Simulation summary

[DD-PBE0 on HSE06 geometries] h-BN [P63/mmc], C on B's site next to Mg on B's site, at the measured lattice, charge +1, spin 1/2, about C1 symmetry: net spin magnetization summed over all B sites = 0.02 electrons, net spin magnetization summed over all C sites = 0.00 electrons, net spin magnetization summed over all Mg sites = 0.00 electrons, net spin magnetization summed over all N sites = 0.98 electrons